According to RS-DDH, rhombohedral Al3 As5 B1 Ga1 (R3m) (under biaxial strain of -1.5% in the (0001) plane) has a theoretical VBM–CBM gap of 0.87 eV.
According to PBEsol, cubic In1 Mn1 Pt1 Rh1 (F-43m) has a D(E) averaged from about 0.2 eV below to about 0.2 eV above E_F of 0.578 states/eV per atom, an average electron speed at the Fermi level of 4.473 10⁵ m/s, a degree of spin polarisation around E_F of -22.03 % and a largest single-site spin moment (m_max) of 3.861 μ_B.
According to OFR2, orthorhombic Al1 As3 Ga1 In2 P1 (Pmm2) has a theoretical direct band gap of 0.694 eV.
According to r2SCAN, Cs2SeSO5 (P1) has a volume of 24.2 Å³ per atom.